First-principles data

reconstructed fluorinated wurtzite ZnO(10-10) surface bearing F, after replacement of 3.0 O atoms per nm² with 2 F each, removal of one surface atom as ZnF2(g), 1.34 nm^2 surface supercell by HSE06//r2SCAN+rVV10 (remark: not checked against measurements; a rebuilt layer, which a real surface needn't reach; an upper bound) => removal energy (at the easiest site found, with any ligands taken from the surface) 2.53 eV
Mo(110) surface carrying 7.2 adsorbed bromine atoms per nm², with no termination before adsorption, removal of one surface atom as Mo(g), 0.84 nm^2 surface supercell by rev-vdW-DF2//r2SCAN+rVV10 (remark: not checked against measurements; an upper bound) => removal energy (at the easiest site found, with any ligands taken from the surface) 7.72 eV
initially bare InP(110), after adsorbing 4.1 H per nm², removal of one surface atom as PH3(g), 1.47 nm² cell by rev-vdW-DF2//r2SCAN+rVV10 (remark: not checked against measurements; an upper bound) => removal energy (at the easiest site found, with any ligands taken from the surface) 0.99 eV
rearranged form of amorphous InGaZnO4 with OH, after adsorbing 3.4 HCl per nm², removal of one surface atom as ZnCl2(g), 1.16 nm² cell by RPBE//r2SCAN+rVV10 (remark: not checked against measurements; a rebuilt layer, which a real surface needn't reach; an upper bound; one patch of a glass that a learned potential made) => removal energy (at the easiest site found, with any ligands taken from the surface) 0.92 eV
initially bare monoclinic ZrO2(-111), after adsorbing 1.5 HCl per nm², removal of one surface atom as H2O(g), 1.33 nm² cell by r2SCAN+rVV10 (remark: not checked against measurements; an upper bound) => removal energy (at the easiest site found, with any ligands taken from the surface) 2.55 eV
HBr-dosed m-HfO2(-111), initially clean, at an uptake of 5.3 HBr nm⁻², removal of one surface atom as H2O(g), 1.31 nm^2 surface supercell by RPBE//r2SCAN+rVV10 (remark: not checked against measurements; a rebuilt layer, which a real surface needn't reach; an upper bound) => removal energy (at the easiest site found, with any ligands taken from the surface) 0.59 eV
initially bare Si0.5Ge0.5(100), with buckled dimers (p(2×2)), after adsorbing 8.2 Br per nm², removal of one surface atom as GeBr4(g), 1.23 nm^2 surface supercell by r2SCAN+rVV10 (remark: not checked against measurements; a rebuilt layer, which a real surface needn't reach; an upper bound; one random arrangement of the alloy) => removal energy (at the easiest site found, with any ligands taken from the surface) 3.32 eV
Al(110) surface carrying 4.4 adsorbed fluorine atoms per nm², with no termination before adsorption, removal of one surface atom as AlF3(g), 0.90 nm^2 surface supercell by r2SCAN+rVV10 (remark: not checked against measurements; a rebuilt layer, which a real surface needn't reach; an upper bound) => removal energy (at the easiest site found, with any ligands taken from the surface) 2.30 eV
Pt(110) surface carrying 2.3 adsorbed chlorine atoms per nm², with no termination before adsorption, removal of one surface atom as Pt(g), 0.87 nm^2 surface supercell by r2SCAN+rVV10 (remark: not checked against measurements; an upper bound; its electronic state is in doubt; r2SCAN+rVV10's magnetism here may be an artefact) => removal energy (at the easiest site found, with any ligands taken from the surface) 6.16 eV
rearranged form of bare C54-TiSi2(001), after adsorbing 11.5 H per nm², removal of one surface atom as Ti(g), 1.57 nm^2 surface supercell by rev-vdW-DF2//r2SCAN+rVV10 (remark: not checked against measurements; a rebuilt layer, which a real surface needn't reach; an upper bound) => removal energy (at the easiest site found, with any ligands taken from the surface) 7.14 eV
clean NiAl(110) surface after uptake of 4.3 Br atoms/nm², removal of one surface atom as Ni(g), 0.92 nm^2 surface supercell by rev-vdW-DF2//r2SCAN+rVV10 (remark: not checked against measurements; an upper bound) => removal energy (at the easiest site found, with any ligands taken from the surface) 5.57 eV
H-terminated Si(100)-(2×1), one H per dimer atom, after substituting F for 3.4 H per nm², removal of one surface atom as SiF4(g), 1.18 nm^2 surface supercell by r2SCAN+rVV10 (remark: not checked against measurements; an upper bound) => removal energy (at the easiest site found, with any ligands taken from the surface) 5.02 eV